Simulation summary

optB86b-vdW on r2SCAN geometries run on niobium nitride (Nb₂N) in P3̄1m, #162, Y_Nb (remark: not checked against measurements) finished: solution energy (against bulk Y and bulk Nb) = 0.44 eV